{"formula": "Ge2LaPd3", "sg": "#194", "xc": "DFT (r2SCAN)", "volume [Å³/atom]": 18.7}
{"formula": "Y2RhIrIn4", "sg": "Amm2", "xc": "DFT (r2SCAN)", "energy of formation [eV/atom]": -0.70}
{"formula": "CrZn15", "sg": "#187", "xc": "DFT (r2SCAN)", "states at the Fermi level per eV per atom of its element (Cr 3d)": 0.54, "states at the Fermi level per eV per atom of its element (Zn 3d)": 0.006}
{"formula": "Ca11MgSb9", "sg": "#45", "xc": "r²SCAN+rVV10", "calculated band gap with spin-orbit coupling [eV]": 0.00}
{"formula": "Sc3Zn4Zr", "sg": "#123", "xc": "DFT (r2SCAN)", "resistivity times mean free path along worst axis [×10⁻¹⁶ Ω m²]": 24.0, "spin polarisation of current [%]": -5}
{"formula": "Zr5Ni4Al", "sg": "P4/m", "xc": "DFT (r2SCAN)", "energy of formation [eV/atom]": -0.47}
{"formula": "Cu2La6Sn7", "sg": "#12", "xc": "DFT (r2SCAN)", "mean Bader charge (La) [e]": 1.35, "mean Bader charge (Cu) [e]": -0.44, "mean Bader charge (Sn) [e]": -1.03}
{"formula": "Cs2MnTe6U2", "sg": "#12", "xc": "r²SCAN+rVV10", "states at the Fermi level per eV per atom of its element (Mn 3d)": 0.013, "states at the Fermi level per eV per atom of its element (U 6d)": 0.060, "states at the Fermi level per eV per atom of its element (U 5f)": 0.72, "states at the Fermi level per eV per atom of its element (Te 5s)": 0.004, "states at the Fermi level per eV per atom of its element (Te 5p)": 0.054}